Formula	System	Theory	Remark	Arrhenius parameter E_a for the rate constant from the adsorbed state at 250 °C [eV]	log10 of the first-order rate constant for reaction of the adsorbed species, in s⁻¹, at 250 °C	log10 k_r (reverse reaction, k_r in s⁻¹) at 250 °C	log10 of the reactive uptake coefficient at 250 °C
m-HfO₂(1̄11) with surface hydroxyls present as bridging OH (2.3 nm⁻²) and terminal OH (2.3 nm⁻²)	reaction Mo(CO)6 → Mo(CO)5* + CO, surface cell area 1.31 nm², p = 10 Pa	transition-state theory on rev-vdW-DF2//r2SCAN+rVV10	this method missed its lab check on sticking probabilities; with estimated vibrations	1.28	1.0	3.4	-11.5